According to r2SCAN+U, Mg17Mn3O25V5 in Cm, No. 8 has a net magnetic moment μ of 0.0 μB/atom.
At the DFT (r2SCAN) level, B6Ta in P6_3/mmc, No. 194 shows a net magnetic moment μ of 0.0 μB/atom.
According to r2SCAN+rVV10, Ag4Cr5V3Se16 in P2/m has a net magnetic moment μ of 0.6 μB/atom.
At the r2SCAN+rVV10 level, HfNi2S6Zr in P3m1, No. 156 (remark: the magnetic order is undecided) shows a net magnetic moment μ of 0.0 μB/atom.
According to DFT (r2SCAN), B4ScTa in Immm, No. 71 has a net magnetic moment μ of 0.0 μB/atom.
At the DFT (r2SCAN) level, In2SnTi in P2/m, No. 10 shows a net magnetic moment μ of 0.0 μB/atom.
At the DFT (r2SCAN) level, Y4N3 in I4/mmm shows a net magnetic moment μ of 0.0 μB/atom.
At the DFT (r2SCAN) level, Co2CuInMnSi in P3m1, No. 156 (remark: the magnetic order is undecided) shows a net magnetic moment μ of 0.8 μB/atom.
At the HSE06+D3 level, AuF7Ru in P2_1/m, No. 11 shows a net magnetic moment μ of 0.0 μB/atom.
At the DFT (r2SCAN) level, HfNbSi2 in Pmc21 shows a net magnetic moment μ of 0.0 μB/atom.
According to r2SCAN+rVV10, Al2S5Te in P1, No. 1 has a net magnetic moment μ of 0.0 μB/atom.
According to r2SCAN+rVV10, As2NiS4 in P2_1/m, No. 11 has a net magnetic moment μ of 0.0 μB/atom.
At the DFT (r2SCAN) level, MgO6Ti3 in Ia-3, No. 206 (remark: the magnetic order is undecided) shows a net magnetic moment μ of 0.2 μB/atom.
According to DFT (r2SCAN), CaTiVCoCu in Cmcm has a net magnetic moment μ of 0.2 μB/atom.
At the DFT (r2SCAN) level, Cr2ZnC in P63/mmc shows a net magnetic moment μ of 0.0 μB/atom.
At the r2SCAN+U level, A-site-ordered perovskite Cu3Fe4NdO12 (remark: 4f moments left out) shows a net magnetic moment μ of 0.0 μB/atom.